crystal & method & remark & activation barrier from the separately adsorbed reactants [eV] \\
\hline
surface reaction C2H5* + O* ⟶ C2H4* + OH* on the Mo(321) slab & optB88-vdW//rev-vdW-DF2 & the same calculation in rev-vdW-DF2 missed its lab check & 1.42 \\
surface reaction CCHCHCHCHCC* + O* ⟶ CCHCHCCHCC* + OH* on the Ru(10-15) slab & RPBE//rev-vdW-DF2 & the barrier may be far too high, as the path may not begin at the reactant's lowest pose & 2.00 \\